| crystal | space group | method | electronic density of states near the Fermi level (within about 0.2 eV) [states/eV per atom] | orientationally averaged unscreened plasma frequency [eV] | (ρλ)_avg over directions [10⁻¹⁶ Ω m²] |
|---|---|---|---|---|---|
| CuAl₂ | P2₁/m, #11 | GGA-PBEsol | 0.292 | 7.700 | 9.061 |